{"formula": "N2O adsorbate on non-crystalline SiO2 with an areal density of 4.1 OH groups per nm²", "case": "coverage 0.69 per nm², intact", "xc": "rev-vdW-DF2//r²SCAN+rVV10", "remark": "the same calculation in r2SCAN+rVV10 missed its lab check; one small patch, and a learned potential made the glass; the surface is metastable, as it has a lower form", "adsorption energy (negative if bound) [eV]": -0.35}
{"formula": "aqueous [Sn(C2O4)(OH)4]²⁻", "case": "octahedral, singlet, ligand bound by 2 carboxyl O; ligand, in any protonation state: oxalate", "xc": "B3LYP-D4/C-PCM with no outer waters", "O-H bond length of the most positive H [Å]": 0.970, "zero-point energy [kJ/mol]": 202.3, "coordination number of Sn": 6}
{"formula": "cleavage of one Cl atom from adsorbed SiBrCl3 to form SiBrCl2* and Cl* on the Sc/Si termination of ScSi(010) (axes chosen so that c < a < b)", "xc": "optB88-vdW//rev-vdW-DF2", "remark": "the same calculation in rev-vdW-DF2 missed its lab check; it probably has a faster way to split; no saddle, as the path falls straight to the products; a reactant or product has no intact minimum", "energy of the proposed path's top relative to the gas-phase reactant [eV]": -0.59}
{"formula": "a-In–Ga–Zn–O with cation ratio In:Ga:Zn = 2:2:1", "case": "O atom (bonded to 1 In and 2 Ga; 2.04 Å from the defect) at interstitial H (charge -1; as a hydroxyl; nearest metals Ga at 2.5 Å, In at 2.7 Å, Ga at 3.2 Å, In at 3.2 Å and Ga at 3.5 Å)", "xc": "HSE06 on r²SCAN geometries", "remark": "such values missed their lab check; a learned potential made the glass; it may ionize in a larger cell; metals trap two of the electrons, and in HSE06 such forms are almost never as stable as charge +1; includes a lasting rearrangement of the glass", "quadrupole coupling C_Q of ¹⁷O [MHz]": 3.67}
{"formula": "Si-N bond-breaking reaction in wet etching of silicon nitride (modeled as a Si(NHSiH3)3-NH2 cluster) by aqueous OH⁻ with N(CH3)4⁺", "case": "3 further explicit waters, etchant at 1 mol/L, its parts already together, associative path", "xc": "ωB97M-V/SMD//B3LYP-D4", "remark": "this method missed its lab check", "Gibbs energy of the reactant complex relative to the separated reactants (25 °C) [kJ/mol]": 22.1, "Gibbs energy of the first transition state relative to the separated reactants (Si-O forms, 25 °C) [kJ/mol]": 49.2, "Gibbs energy of the first intermediate relative to the separated reactants (adduct, 25 °C) [kJ/mol]": 18.8, "Gibbs energy of the second transition state relative to the separated reactants (H transfer, 25 °C) [kJ/mol]": 37.1, "Gibbs energy of the second intermediate relative to the separated reactants (adduct, 25 °C) [kJ/mol]": 5.4, "Gibbs energy of the third transition state relative to the separated reactants (Si-N breaks, 25 °C) [kJ/mol]": 6.0}
{"formula": "coherent epitaxial Pt film on Ta(110)", "xc": "rev-vdW-DF2", "remark": "the same calculation in r2SCAN+rVV10 missed its lab check on wetting; the program warned about an electronic state", "binding energy per atom of the first monolayer against free atoms (positive if bound) [eV]": 7.15}
{"formula": "gas-phase dissociative ionization e⁻ + TeMe(NCO) → TeMe⁺ + NCO + 2 e⁻", "xc": "ωB97M-V//ωB97X-D3(BJ)", "remark": "not checked against measurements", "thermochemical threshold energy at 0 K [eV]": 10.87}
{"formula": "H⁻ production by DEA to gas-phase TiH2 with TiH as the neutral fragment", "xc": "CCSD(T)//ωB97X-D3(BJ)", "remark": "not checked against measurements", "thermochemical threshold energy at 0 K [eV]": 2.07}